Simulation summary

At the HISS level, an O vacancy with 2 of its neighboring O swapped for 2 N, near the a-Al₂O₃/a-SiO₂ interface (1.2 Å from interface 1 on the amorphous Al₂O₃ side) (remark: one site in one model; the glass itself may hold the carrier; the same calculation in HSE06 missed its lab check) shows a (+3/+2) charge transition level above the VBM of amorphous Al₂O₃ of 0.82 eV.